Simulation summary

Formula, Symmetry, System, Theory, Remark, Result
gaseous Ru(PhEt)(C4H6), -, name: (butadiene)(ethylbenzene)ruthenium, binary-encounter-Bethe (BEB) theory on Hartree-Fock orbitals with an ωB97M-V threshold, not checked against measurements; Hartree-Fock's electronic state may differ from DFT's, total ionization cross section at an incident electron energy of 8 eV 0.369 Å²; total ionization cross section at an incident electron energy of 10 eV 1.33 Å²; total ionization cross section at an incident electron energy of 12 eV 3.01 Å²; total ionization cross section at an incident electron energy of 15 eV 6.32 Å²; total ionization cross section at an incident electron energy of 20 eV 13.1 Å²; total ionization cross section at an incident electron energy of 30 eV 23.2 Å²
W (tungsten), "Im-3m, no. 229", off-center N_W, RPBE + defect scattering theory, spin-orbit coupling would change it, dρ_0/dc (c → 0) 12.0 μΩ cm per at.%
amorphous InGaZnO_x (In/Ga/Zn molar ratio 2/1/2), -, "O atom (bonded to 2 In, 1 Ga and 1 Zn; 3.52 Å from the defect) at interstitial H (charge +1; as a hydroxyl; nearest metals In at 2.5 Å, Ga at 2.7 Å, In at 2.7 Å, In at 2.9 Å and Ga at 2.9 Å)", HSE06 on r²SCAN geometries, such values missed their lab check; a learned potential made the glass, ¹⁷O NMR quadrupolar coupling parameter C_Q -2.08 MHz
Cu, Fm-3m, "interstitial Cl, under 1 bar each of HCl and H2, if no compound forms", PBEsol on rescaled r²SCAN geometries, "not checked against measurements; the small cell strains the interstitial, raising its energy", log10 of the chlorine solubility (atoms per host atom) at 100 °C -73.0; log10 of the chlorine solubility (atoms per host atom) at 400 °C -42.7; log10 of the chlorine solubility (atoms per host atom) at 800 °C -28.6
diamond cubic silicon, "Fd-3m, no. 227", "Y_i, most favourable atomic arrangement for each defect charge", HSE06, the spin is unsure, "V_rel (q = +1, E_F = VBM) 22.9 Å³; relaxation volume ΔV_rel of the +1 charge state, Fermi energy at the conduction band edge 20.0 Å³; biaxial strain coefficient of the formation energy ((001) plane, tensile strain positive) in charge state +1, Fermi energy at the valence-band maximum -176 meV/%; dE_f/dε for uniaxial stress ∥ [110] (ε > 0 in tension, q = +1, E_F = E_VBM, min. over orientations) -91 meV/%; strain coefficient of the formation energy (tension positive) for uniaxial loading along [110] with free lateral relaxation, most positive over orientations, charge +1, Fermi level at E_V -74 meV/%"
gas-phase dissociative ionization e⁻ + BCl2(OPh) → BCl(OPh)⁺ + Cl + 2 e⁻, -, -, r²SCAN-D4//ωB97X-D3(BJ), not checked against measurements, reaction threshold energy from thermochemistry at 0 K 11.67 eV
dissociation of adsorbed CH3N(CH3)CH2CHN(CH3)CH3 into adsorbed CH3N(CH3)CH2CH and N(CH3)2 on the Si-terminated CoSi2(111) surface, -, -, optB88-vdW//rev-vdW-DF2, not checked against measurements, reaction energy for separately adsorbed reactants and products -0.98 eV
cubic diamond (carbon), -, "As_C, most favourable atomic arrangement for each defect charge", HSE06, -, "Fermi level above E_V at which the stable charge state changes between +1 and 0, for a hydrostatic volume change of -1.5% 5.199 eV; Fermi level above E_V at which the stable charge state changes between +1 and 0, for a hydrostatic volume change of +1.5% 5.132 eV; charge transition level ε(+1/0) relative to the VBM at -2% biaxial strain in the (001) plane, most favorable defect orientation 4.957 eV; charge transition level ε(+1/0) relative to the VBM at +2% biaxial strain in the (001) plane, most favorable defect orientation 4.537 eV; Fermi level above E_V at which the stable charge state changes between +1 and 0, for the lowest-energy defect orientation at -1% strain under uniaxial stress along [110] 5.082 eV; Fermi level above E_V at which the stable charge state changes between +1 and 0, for the lowest-energy defect orientation at +1% strain under uniaxial stress along [110] 4.944 eV"